Within RPBE, a regular Hf–O bond near the interface of orthorhombic-phase Hf0.5Zr0.5O2(100) on amorphous Al2O3 (0.0 Å into the amorphous Al2O3 from interface 1, total charge 0, reaction: among the atoms of Hf-O + H2, a step that breaks Hf-O and H-H and forms Zr-H, Al-H and O-H) (remark: one path at one site in one model; a more direct path may be much lower; more than one step, with one saddle converged; not checked against measurements) is found to have an ETS − E(site⁰) − E(H2, gas) of 2.69 eV.
Within DD-r²SCAN, an O monovacancy next to Si at the Hf position (V(O)–Si(Hf)) in monoclinic HfO2 (O site type: 3 × Hf at mean 2.08 Å, spin polarization 0 μB at q = -2 and 1 μB at q = -3, metastable minimum used for q = -2) (remark: it has rearranged away from the named sites; one charge is never the lowest (negative U)) is found to have a configuration-coordinate difference ΔQ between the q = -2 and q = -3 equilibrium geometries of 4.62 amu^½ Å and a maximum atomic displacement between charge states -2 and -3 of 0.50 Å.
An O atom (bonded to 2 Ga; 3.14 Å from the defect) at an O vacancy holding one H (charge -1; as H on metal; the missing O was bonded to 3 Ga; nearest metals Ga at 1.6 Å, Ga at 1.7 Å, Ga at 2.1 Å, Ga at 3.2 Å and Ga at 3.6 Å) in non-crystalline Ga-Zn oxide of metal composition Ga:Zn = 5:1 was studied in r2SCAN (remark: such values missed their lab check; a learned potential made the glass; metals trap two of the electrons), where its ¹⁷O quadrupolar coupling constant C_Q equals 5.51 MHz and its quadrupolar asymmetry equals 0.75.
Yb_Ga substitutional defect at the 180° DW on (21-30) in wz-GaN (IDB* wall with one kink per 2.5 unit cells, moving by kink propagation, q = 0, wall area per defect 87 Å²) was studied in r²SCAN+rVV10 (remark: not checked against measurements), where its defect-to-DW binding energy (positive means attraction) equals 0.121 eV and its energy difference between the two domains (absolute value) equals 0.000 eV.
The reaction Si-C + H2S → Si-SH + H-C of one molecule with one Si-C bond in non-crystalline silicon oxycarbide containing 9 atom % C but no H (simulation cell Si42C10O64) (r(Si–C) = 2.05 Å, one bond selected for low ETS, attacked Si CN = 2 (O) + 2 (C), leaving C CN = 4 (Si), θ(Si–C–Si) = 100°/101°/113° to this bond) was studied in r²SCAN+rVV10 (remark: the glass is a bond-switching model), where its calculated electronic gap of the cell at k = 0 before the gas molecule enters equals 5.06 eV, its calculated cell bandgap at the Γ point with the molecule adjacent, prior to reaction equals 3.94 eV, its calculated Γ-point band gap of the cell at the transition state equals 3.29 eV and its calculated Eg (supercell, Γ, product state) equals 4.20 eV.
Within PBEsol ΔSCF on r²SCAN+rVV10 geometries, a Ni atom (in C3NiO3; bonded to 3 C, and to 3 Cu of the surface) of the adsorbed product of the step Ni(CO)4 → Ni(CO)3* + CO* on bare Cu(111) surface (coverage 1.14 × 10¹⁴ cm⁻²) (remark: its lab check passed, but had no case like this; its calibration, in a metal, may not carry over; the product may have lower forms; less sure for a transition metal in a compound) is found to have a Ni 2p3/2 BE (vs. EF, one-point calibration to experiment) of 854.11 eV.
An O atom (bonded to 2 In and 2 Zn at 1.92 to 2.18 Å) in non-crystalline In-Zn oxide of metal composition In:Zn = 1:2 (pristine, quenched model 6) was studied in r²SCAN with semicore states (remark: such values missed their lab check; a learned potential made the glass; the sign means little, as η is near 1), where its ¹⁷O quadrupolar coupling constant C_Q equals -1.24 MHz.
Within r²SCAN+rVV10 on rescaled rev-vdW-DF2 geometries, outward diffusion of C at the Ti(0001) surface (1.9 C atoms/nm², from its most stable site up to 2.15 Å deep to that on the surface) (remark: the same calculation in rev-vdW-DF2 missed its lab check; magnetic, but relaxed without spin) is found to have an overall electronic energy barrier (w/o ZPVE) of 0.92 eV.
The removal of one surface atom as H2O(g) on rearranged form of fluorinated α-Al2O3(1-102), with terminal F and bridging F, after adsorbing 3.3 HF per nm² (cell area 1.22 nm²) was studied in r²SCAN+rVV10 (remark: not checked against measurements; a rebuilt layer, which a real surface needn't reach; an upper bound), where its energy cost of removal at the easiest site found, with any ligands abstracted from the surface equals 2.99 eV.
Within DD-r²SCAN, Co on Ti's site in tetragonal SrTiO3 [I4/mcm] (net spin 1 μB at charge 0 and 2 μB at charge -1, in a metastable form at charge -1) (remark: the spin is unsure; a lower electronic state was found; depends on the cell's size; may include a distortion of the host itself; such values missed their lab check) is found to have a ΔE_rel at q = 0, initial geometry q = -1 of 1.08 eV, a mean number of phonons emitted (Huang–Rhys factor) on relaxing in charge state 0 from the charge -1 geometry of 32, an effective phonon frequency ħΩ for charge state 0 in the 0/-1 configuration coordinate diagram of 27 meV, a ΔE_rel at q = -1, initial geometry q = 0 of 1.23 eV, a mean number of phonons emitted (Huang–Rhys factor) on relaxing in charge state -1 from the charge 0 geometry of 32 and an effective phonon frequency ħΩ for charge state -1 in the 0/-1 configuration coordinate diagram of 32 meV.
An O atom (in C8H23OSb2Si2; bonded to C and Sb; accepting an H bond from O) of the adsorbed product of the step O-Sb(OEt)2* + Sb(SiMe3)3 → O-Sb(OEt)(Sb(SiMe3)2)* + SiMe3(OEt) (earlier: Sb(OEt)3 binds at O-H and loses OEt as EtOH) on silanol-terminated SiO2 (α-cristobalite, (101) face) with 4.9 single ≡Si–OH sites per nm² (coverage 0.61 × 10¹⁴ cm⁻²) was studied in PBEsol ΔSCF on r²SCAN+rVV10 geometries (remark: its lab check passed, but had no case like this; the product may have lower forms; less sure, as electrons probably drifted into a level that the hole pulls down), where its O 1s core-level binding energy (CLBE, from the surface's pre-adsorption vacuum level, aligned to one measured peak) equals 537.25 eV and its binding energy offset of the oxygen 1s photoemission peak from the substrate's own peak equals -0.69 eV.
Within LAK ΔSCF on r²SCAN geometries, an In atom (with a share of the trapped electrons; neighbours O at 2.12, 2.14, 2.31 and 2.56 Å; nearest metal In at 2.83 Å; 1.66 Å from the defect) at an O vacancy holding one H (charge -1; as H on metal; the missing O was bonded to 2 In and 2 Zn; nearest metals In at 1.7 Å, In at 2.0 Å, Zn at 2.3 Å, Zn at 2.9 Å and Ga at 3.6 Å) in amorphous In-Ga-Zn oxide (In:Ga:Zn = 5:1:3) (remark: not checked against measurements; a learned potential made the glass; it may ionize in a larger cell; metals trap two of the electrons, and in HSE06 such forms are almost never as stable as charge +1; without the cell's charged background, about 0.2 eV higher per unit of positive charge) is found to have an In 3d core-level binding energy shift relative to the In average in the defect-free film of -0.15 eV.
W lattice diffusion in bcc Mo was studied in RPBE (remark: the same calculation in r2SCAN missed its lab check), where its Q = E_f + Em (E_f = 0 if no defect must form) equals 4.21 eV.
rs-CaO (16-f.u. supercell, 4 Ca replaced with Zn) (single SQS, zero stress, space group P1, pseudocubic axes with a ≤ b ≤ c) was studied in PBEsol (remark: the same calculation in PBEsol on the r2SCAN+rVV10 structure missed its lab check; functionals give different space groups), where its ion-clamped dielectric constant in the a direction equals 4.24, its electronic dielectric constant ε∞ along b equals 4.19 and its clamped-ion dielectric constant in the c direction equals 4.19.
La at the Ru position (La(Ru)) in Al3Ru2 [I4/mmm, no. 139] (chemical potentials bounded by the elemental phases or spontaneous vacancy formation, competing compounds not considered) was studied in RPBE on r²SCAN geometries (remark: not checked against measurements), where its solution energy of La under Ru-rich conditions, relative to bulk La equals 4.20 eV and its solution energy of La under Al-rich conditions, relative to bulk La equals 2.52 eV.
Within r2SCAN, a Zn atom (bonded to 5 O; 2.46 Å from the defect) at two interstitial H from a split H2 (charge 0; as one H on metal and a hydroxyl; the metals nearest to either H are Zn at 1.6 Å, Ga at 2.4 Å, Zn at 2.5 Å, Ga at 2.6 Å and Zn at 2.7 Å) in low-density amorphous InGaZnO4 (5.53 g/cm³) (remark: such values missed their lab check; a learned potential made the glass) is found to have a C_Q (e²qQ/h) of ⁶⁷Zn of -16.1 MHz and a quadrupolar asymmetry of 0.67.